DFT results

FeCo9Pt2 (P3m1) by HSE03 (remark: doubtful: the cell isn't fully relaxed) → volume 12.9 Å³ per atom
PtAg (R-3m), pressure: 5 GPa by EAM (force field) → volume 15.2 Å³ per atom
TiCoPtAl (I-4m2) by SevenNet-0 (machine-learned potential) → volume 13.8 Å³ per atom
MgAgAlSe3 (Cm), -3% uniaxial strain along [010] by PBEsol → volume 24.6 Å³ per atom
PbHg2SeTe2 (P3m1), pressure: 2 GPa by PBEsol → volume 34.1 Å³ per atom
Co3SiTe4 (I-42m) by PET-OMat-S (machine-learned potential) → volume 25.1 Å³ per atom
Na3ReO4 (Imm2) by MACE-MPA-0+D3(BJ) (machine-learned potential) → volume 15.9 Å³ per atom
ScTiCu4In2 (P4/mmm), P4/mmm order with 33% unlike pairs by SevenNet-l3i5 (machine-learned potential) → volume 16.5 Å³ per atom